According to PET-MAD-S 1.6+D3(BJ) (machine-learned potential), Ga4P3As (Pm) has a K0 of 78 GPa.
According to GFN1-xTB (tight binding), Ga5InAs6 (P3m1) has a K0 of 59 GPa.
According to DFT (LDA), Al4P3As (Amm2) has a K0 of 86 GPa.
According to SevenNet-0 (machine-learned potential), GeSSe (P1) (remark: doubtful: it relaxed to a cell whose proportions differ from the given one's by over 8%) has a K0 of 15 GPa.
In experiments on HfGeO4 (I41/a), the bulk modulus is 242 GPa. At the PET-MAD-S 1.6 (machine-learned potential) level, scheelite HfGeO4 shows a K0 of 237 GPa.
At the PBE+D3(BJ) level, HgCsSb (P6_3/mmc) shows a K0 of 25 GPa.
According to PBE+D3(BJ), MoTaSe4 (P-6m2) has a K0 of 53 GPa.
According to PET-OMat-S (machine-learned potential), NiPtCoFe (Pmmm) has a K0 of 178 GPa.
At the PET-OMat-S (machine-learned potential) level, Al3NiRhRu (P4mm) shows a K0 of 179 GPa.
According to MACE-MPA-0 (machine-learned potential), CoAgCu (P3m1) has a K0 of 123 GPa.
According to Stillinger-Weber (force field), ZnCdS2 (P-4m2) (lattice parameters set to CdZnSe2 values) has a K0 of 52 GPa.
At the SevenNet-l3i5 (machine-learned potential) level, Ni3Pd3GeSi2 (P-6) shows a K0 of 178 GPa.
At the SevenNet-l3i5 (machine-learned potential) level, Fe4MnTa (P-6m2) shows a K0 of 142 GPa.
At the DFT-PBE level, MgBaSe2 (R-3m) shows a K0 of 45 GPa.
At the MACE-MPA-0 (machine-learned potential) level, Sr2PVO6 (P4/mmm) shows a K0 of 139 GPa.
According to PBE+D3(BJ), GaInSeTe (R3m) has a K0 of 27 GPa.